Simulation summary

When manganese palladium telluride (MnPdTe) (Pnma, No. 62) is calculated with DFT-r2SCAN, the bulk modulus K is 76 GPa.